With r2SCAN shifted to the HSE06 gap, we obtain for VO2F [P1] a threshold energy for direct absorption of 1 per micrometer of 3.51 eV, a calculated absorption onset relative to the band gap of 0.43 eV, a threshold energy for direct absorption of 10 per micrometer of 4.07 eV, a direct absorption coefficient at 589 nm of 0.00 per μm and a maximum theoretical PV efficiency for a 0.5-micrometer-thick absorber (direct absorption only) of 1.7 %. Calculations on C2H6AuO2PS2 [P-1] with r2SCAN+rVV10 shifted to the HSE06 gap yield a threshold energy for direct absorption of 1 per micrometer of 3.27 eV, a calculated absorption onset relative to the band gap of 0.00 eV, a threshold energy for direct absorption of 10 per micrometer of 3.27 eV, a direct absorption coefficient at 589 nm of 0.00 per μm and a maximum theoretical PV efficiency for a 0.5-micrometer-thick absorber (direct absorption only) of 2.5 %. Calculations on RbGeI3 [Pnma] with r2SCAN+rVV10 shifted to the HSE06 gap yield a threshold energy for direct absorption of 1 per micrometer of 2.88 eV, a calculated absorption onset relative to the band gap of 0.14 eV, a threshold energy for direct absorption of 10 per micrometer of 3.39 eV, a direct absorption coefficient at 589 nm of 0.00 per μm and a maximum theoretical PV efficiency for a 0.5-micrometer-thick absorber (direct absorption only) of 5.6 %. With r2SCAN+rVV10 shifted to the HSE06 gap, we obtain for C15H11NOS2 [P-1] a threshold energy for direct absorption of 1 per micrometer of 3.06 eV, a calculated absorption onset relative to the band gap of 0.01 eV, a threshold energy for direct absorption of 10 per micrometer of 3.28 eV, a direct absorption coefficient at 589 nm of 0.00 per μm and a maximum theoretical PV efficiency for a 0.5-micrometer-thick absorber (direct absorption only) of 3.9 %. Calculations on Fr2AgGa3F12 [R-3m] with r2SCAN shifted to the HSE06 gap yield a threshold energy for direct absorption of 1 per micrometer of 6.12 eV, a calculated absorption onset relative to the band gap of 1.44 eV, a threshold energy for direct absorption of 10 per micrometer of 8.27 eV, a direct absorption coefficient at 589 nm of 0.00 per μm and a maximum theoretical PV efficiency for a 0.5-micrometer-thick absorber (direct absorption only) of 0.0 %. Calculations on C2H10As2N2O4 [C2/c] with r2SCAN+rVV10 shifted to the HSE06 gap yield a threshold energy for direct absorption of 1 per micrometer of 4.83 eV, a calculated absorption onset relative to the band gap of 0.06 eV, a threshold energy for direct absorption of 10 per micrometer of 5.57 eV, a direct absorption coefficient at 589 nm of 0.00 per μm and a maximum theoretical PV efficiency for a 0.5-micrometer-thick absorber (direct absorption only) of 0.0 %. With r2SCAN shifted to the HSE06 gap, we obtain for Rb2SrP4O12 [I-4] a threshold energy for direct absorption of 1 per micrometer of 8.37 eV, a calculated absorption onset relative to the band gap of 0.81 eV, a threshold energy for direct absorption of 10 per micrometer of 9.37 eV, a direct absorption coefficient at 589 nm of 0.00 per μm and a maximum theoretical PV efficiency for a 0.5-micrometer-thick absorber (direct absorption only) of 0.0 %. Calculations on C6H8Br2Cl4N4Pd [C2/c] with r2SCAN+rVV10 shifted to the HSE06 gap yield a threshold energy for direct absorption of 1 per micrometer of 3.92 eV, a calculated absorption onset relative to the band gap of 0.63 eV, a threshold energy for direct absorption of 10 per micrometer of 4.75 eV, a direct absorption coefficient at 589 nm of 0.00 per μm and a maximum theoretical PV efficiency for a 0.5-micrometer-thick absorber (direct absorption only) of 0.5 %.